Simulation summary

| Compound | Space group | Case | Theory | Calculated band gap [eV] |
|---|---|---|---|---|
| GaCu4Fe3 | P4/mmm | fixed Fe3Co4Ga cell | PBEsol+DMFT | 0.00 |